At the GAM level, a (010) film of Pd3Te2 (about 11 Å thick, with Se for the outermost Te) shows an E_vac − E_F of 4.66 eV.